{"formula": "CuCo2Nb", "sg": "No. 225", "xc": "AM05", "density of states within about 0.4 eV of the Fermi level [states/eV per atom]": 0.622}
{"formula": "SnNi2SeS2", "sg": "C2/m", "xc": "HSE12s", "density of states within about 0.4 eV of the Fermi level [states/eV per atom]": 0.099}
{"formula": "Ti3Cr2CN4", "sg": "No. 160", "case": "vanadium incorporated on the titanium sublattice (site 3 of 3), substituted fraction x = 1/12", "xc": "r2SCAN+rVV10", "remark": "doubtful", "density of states within about 0.4 eV of the Fermi level [states/eV per atom]": 0.332, "spin polarisation near the Fermi level [%]": -5.76, "net spin moment of the cell [μB]": 18.3, "largest spin moment on one atom [μB]": 2.452}
{"formula": "La2Ni4AgP3", "sg": "P-4m2", "case": "neutral Ni interstitial, 30-atom cell", "xc": "HSE06", "density of states within about 0.4 eV of the Fermi level [states/eV per atom]": 0.346}
{"formula": "TlAuSb", "sg": "No. 33", "case": "indium incorporated on the thallium sublattice (In_Tl) (site 2 of 2), substituted fraction x = 1/8", "xc": "r2SCAN", "density of states within about 0.4 eV of the Fermi level [states/eV per atom]": 0.270}
{"formula": "MoPd12Sn3", "sg": "P4/mmm", "case": "neutral Sn vacancy (site 2 of 2), 32-atom cell", "xc": "PBEsol", "density of states within about 0.4 eV of the Fermi level [states/eV per atom]": 0.577, "spin polarisation near the Fermi level [%]": 4.74, "largest spin moment on one atom [μB]": 0.488}
{"formula": "Pd3Se4", "sg": "No. 166", "case": "tellurium incorporated on the selenium sublattice (Te_Se) (site 1 of 2), substituted fraction x = 1/16", "xc": "TM", "density of states within about 0.4 eV of the Fermi level [states/eV per atom]": 0.399}
{"formula": "hexagonal VB2", "case": "tungsten incorporated on the vanadium sublattice (W_V), substituted fraction x = 1/8", "xc": "BEEF-vdW", "density of states within about 0.4 eV of the Fermi level [states/eV per atom]": 0.417}
{"formula": "SnTiZr2Te8", "sg": "No. 10", "xc": "TM", "density of states within about 0.4 eV of the Fermi level [states/eV per atom]": 0.414}
{"formula": "VHfS4", "sg": "No. 164", "case": "antimony incorporated on the hafnium sublattice (Sb_Hf), substituted fraction x = 1/6", "xc": "r2SCAN+D3(BJ)", "density of states within about 0.4 eV of the Fermi level [states/eV per atom]": 0.424, "spin polarisation near the Fermi level [%]": 77.58, "net spin moment of the cell [μB]": 6.097, "largest spin moment on one atom [μB]": 1.309}
{"formula": "Ni3PdSe6", "sg": "No. 146", "xc": "PBEsol", "density of states within about 0.4 eV of the Fermi level [states/eV per atom]": 0.569}
{"formula": "Zn5CuIr2", "sg": "No. 139", "xc": "LDA", "remark": "doubtful", "density of states within about 0.4 eV of the Fermi level [states/eV per atom]": 0.350}